{"formula": "Br-terminated Si(100)-(2×1) (one Br per dimer atom)", "case": "one impact of a neutral 5 eV Cl atom, perpendicular incidence, target point 0.1 Å from the highest Si, line 0.77 Å from Br lying 2.1 Å above the top and 0.10 Å from Si lying at the top, substrate at 0 K, snapshot at the projectile's force maximum", "xc": "PBEsol on r2SCAN geometries", "remark": "not checked against measurements; one trajectory, not a mean", "potential energy relative to the slab at rest and the projectile at infinity [eV]": 2.26}
{"formula": "fluorinated (-111) facet of m-HfO2 carrying 18.3 F per nm²", "case": "one impact of a neutral 50 eV Ar atom, incident along the normal, on a line that passes 1.88 Å from F 1.8 Å above the top and 1.18 Å from F 1.2 Å above the top, slab at 0 K, at the moment of the greatest force on the projectile", "xc": "r2SCAN+rVV10 on r2SCAN geometries", "remark": "not checked against measurements; one trajectory, not a mean", "potential energy relative to the slab at rest and the projectile at infinity [eV]": 18.39}
{"formula": "bare Si0.5Ge0.5(100)-p(2×2) with asymmetric dimers", "case": "one impact of a neutral 15 eV Ar atom, impinging along the normal, 0.1 Å off the middle of the widest gap between top atoms, lateral distances 0.51 Å to Ge sitting 2.9 Å below the top and 1.52 Å to Ge sitting 4.3 Å below the top, 0 K slab, when the force on the projectile peaks", "xc": "r²SCAN", "remark": "not checked against measurements; one trajectory, not a mean", "potential energy relative to the slab at rest and the projectile at infinity [eV]": 10.04}
{"formula": "β-Si3N4(0001) with 6.0 NH2 and 6.0 NH per nm², after 6.0 exchanges per nm² of NH2 for Cl", "case": "one impact of a neutral 25 eV Ar atom, incident along the normal, aimed at a point 0.1 Å from the highest Si atom, on a line that passes 1.00 Å from Cl 1.7 Å above the top and 0.10 Å from Si 0.1 Å below the top, slab at 0 K, at the moment of the greatest force on the projectile", "xc": "RPBE on r2SCAN geometries", "remark": "not checked against measurements; one trajectory, not a mean", "potential energy relative to the slab at rest and the projectile at infinity [eV]": 9.36}
{"formula": "adsorbate-free Ru(0001)", "case": "one impact of a neutral 50 eV Ar atom, incidence: normal, aim offset: 0.1 Å from the highest Ru, impact parameters: 0.10 Å (Ru, top) and 1.48 Å (Ru, 2.0 Å below top), slab: 0 K, frame: max. force on projectile", "xc": "r²SCAN", "remark": "not checked against measurements; one trajectory, not a mean", "potential energy relative to the slab at rest and the projectile at infinity [eV]": 36.86}
{"formula": "α-quartz SiO2(0001) with 9.7 geminal silanols per nm², after 6.3 exchanges per nm² of OH for Cl", "case": "one impact of a neutral 25 eV Ar atom, incident along the normal, aimed at a point 0.1 Å from the highest Si atom, on a line that passes 1.97 Å from Cl 2.7 Å above the top and 1.32 Å from H 1.7 Å above the top, slab at 0 K, at the moment of the greatest force on the projectile", "xc": "r2SCAN+rVV10 on r2SCAN geometries", "remark": "not checked against measurements; one trajectory, not a mean", "potential energy relative to the slab at rest and the projectile at infinity [eV]": 11.39}
{"formula": "amorphous Al2O3 with no surface termination", "case": "one impact of a neutral 25 eV Ar atom, incident along the normal, aimed at a point 0.1 Å from the highest Al atom, on a line that passes 0.10 Å from Al 0.5 Å below the top and 1.69 Å from O at the top, slab at 0 K, at the moment of the greatest force on the projectile", "xc": "RPBE on r2SCAN geometries", "remark": "not checked against measurements; one trajectory, not a mean; a learned potential made the glass", "potential energy relative to the slab at rest and the projectile at infinity [eV]": 13.91}
{"formula": "WSe2 (monolayer)", "case": "one impact of a neutral 25 eV Xe atom, impacting along the normal, in-plane distances 0.51 Å from the uppermost Se and 1.48 Å from W 1.7 Å below the top, at 0 K, when the force on the projectile peaks", "xc": "r2SCAN+rVV10 on r2SCAN geometries", "remark": "not checked against measurements; one trajectory, not a mean", "potential energy relative to the slab at rest and the projectile at infinity [eV]": 10.85}
{"formula": "bare Mo(110)", "case": "one impact of a neutral 5 eV Cl atom, incident along the normal, on a line that passes 0.87 Å from Mo at the top and 0.84 Å from Mo 2.1 Å below the top, slab at 0 K, at the moment of the greatest force on the projectile", "xc": "r²SCAN", "remark": "not checked against measurements; one trajectory, not a mean", "potential energy relative to the slab at rest and the projectile at infinity [eV]": 1.50}
{"formula": "freely suspended single-layer graphene", "case": "one impact of a neutral 25 eV F atom, normal incidence, impact line 1.10 Å from one top C atom and 1.11 Å from another top C atom, slab at 0 K, at peak force on the projectile", "xc": "RPBE on r2SCAN geometries", "remark": "not checked against measurements; one trajectory, not a mean", "potential energy relative to the slab at rest and the projectile at infinity [eV]": 12.93}
{"formula": "TiN(111), with a full layer of NH in the places of the next N", "case": "one impact of a neutral 25 eV Ar atom, incident along the normal, on a line that passes 1.44 Å from H 1.0 Å above the top and 1.54 Å from H 1.0 Å above the top, slab at 0 K, at the moment of the greatest force on the projectile", "xc": "r2SCAN+rVV10 on r2SCAN geometries", "remark": "not checked against measurements; one trajectory, not a mean", "potential energy relative to the slab at rest and the projectile at infinity [eV]": 16.71}
{"formula": "bare Cu(111)", "case": "one impact of a neutral 25 eV Cl atom, incident along the normal, aimed at a point 0.1 Å from the highest Cu atom, on a line that passes 0.10 Å from Cu at the top and 1.36 Å from Cu 2.1 Å below the top, slab at 0 K, at the moment of the greatest force on the projectile", "xc": "r2SCAN+rVV10 on r2SCAN geometries", "remark": "not checked against measurements; one trajectory, not a mean", "potential energy relative to the slab at rest and the projectile at infinity [eV]": 15.61}
{"formula": "free monolayer of h-BN", "case": "one impact of a neutral 35 eV Ar atom, incident along the normal, aimed at a point 0.1 Å from the highest B atom, on a line that passes 0.10 Å from B at the top and 1.38 Å from N at the top, slab at 0 K, at the moment of the greatest force on the projectile", "xc": "RPBE on r2SCAN geometries", "remark": "not checked against measurements; one trajectory, not a mean", "potential energy relative to the slab at rest and the projectile at infinity [eV]": 17.73}
{"formula": "pristine MgO(100)", "case": "one impact of a neutral 35 eV Ar atom, incident along the normal, aimed at a point 0.1 Å from the middle of the widest gap between the top atoms, on a line that passes 1.40 Å from O at the top and 1.45 Å from Mg at the top, slab at 0 K, at the moment of the greatest force on the projectile", "xc": "RPBE on r2SCAN geometries", "remark": "not checked against measurements; one trajectory, not a mean", "potential energy relative to the slab at rest and the projectile at infinity [eV]": 15.64}
{"formula": "WS2 (monolayer)", "case": "one impact of a neutral 15 eV Ar atom, normal incidence, aimed at a point 0.1 Å from the middle of the widest gap between the top atoms, trajectory passing 1.73 Å and 1.87 Å from two topmost S atoms, slab at 0 K, at peak force on the projectile", "xc": "HSE06 on r2SCAN geometries", "remark": "not checked against measurements; one trajectory, not a mean", "potential energy relative to the slab at rest and the projectile at infinity [eV]": 8.49}